tetragonal Zn₂GeSiP₄ (No. 82) / DFT-r2SCAN / slope of E_g(T) at room temperature from lattice expansion alone: 0.01 meV/K / implicit (lattice dilation) part of the zero-point bandgap correction: 4 meV / thermal expansion contribution to the band gap renormalization at room temperature (including zero-point expansion): 5 meV
KAuO (I4/mmm) / DFT-r2SCAN / average second-order on-site IFC of K atoms: 43 N/m / average second-order on-site IFC of Au atoms: 202 N/m / average second-order on-site IFC of O atoms: 184 N/m